First-principles data

According to MACE-MPA-0 (machine-learned potential), neutral antisite Ge on the Te sublattice (GeTe) in α-germanium telluride ((0001) biaxial strain ε = +1%, 32-atom cell, Te-rich limit) (remark: doubtful: it relaxed to a cell whose proportions differ from the given one's by over 8%) has an E_f of 1.5 eV. At the revTPSS level, neutral antisite Al on the Sb sublattice (AlSb) in Al3As2Sb in I-4m2 (supercell size: 54 atoms, reference: pure elements) (remark: doubtful: it includes the strain energy of another functional's geometry) shows an E_f of 2.3 eV. At the r2SCAN meta-GGA level, neutral F in an interstitial position (F_i) in 2H-germanium (supercell size: 48 atoms, reference: pure elements) (remark: doubtful: it includes the strain energy of another functional's geometry) shows an E_f of -2.2 eV. According to PET-OMat-S (machine-learned potential), a neutral Na monovacancy (VNa) (next to 1 Bi, 10 Na and 3 Tl) in Na6TlBi in R-3m (supercell size: 32 atoms, reference: pure elements) has an E_f of 0.3 eV.